According to TASK, V_S near the interface of amorphous HfO$_2$ deposited on monolayer WS$_2$ (1.5 Å into monolayer WS$_2$ from interface 2, site bonded to 3 W) (remark: one site in one model; the same calculation in HSE06 missed its lab check) has an E(0/-1) − E$_v$, 1L-WS$_2$ of 1.53 eV.